Calculated properties

With DFT (r2SCAN), we obtain for a C3≡Si• dangling bond near the SiO$_{2}$/4H-SiC(1-100) interface (0.2 Å into the 4H-SiC from interface 1, total charge 0, reaction: Si• + H2 → Si-H + H) (remark: one path at one site in one model; a doubtful saddle; no saddle lies above both ends; the same calculation in HSE06 missed its lab check) an energy of the transition state relative to the neutral dangling bond alone and H2 in the gas of 0.89 eV. With r2SCAN+rVV10, we obtain for a Ge dangling bond (backed by three Si) near the interface of SiO2 on relaxed Si0.75Ge0.25(001) (0.5 Å into the Si0.75Ge0.25 from interface 2, total charge 0, reaction: Ge• + H2 → Ge-H + H) (remark: one path at one site in one model; a doubtful saddle; no saddle lies above both ends; the same calculation in HSE06 missed its lab check) an energy of the transition state relative to the neutral dangling bond alone and H2 in the gas of 1.31 eV.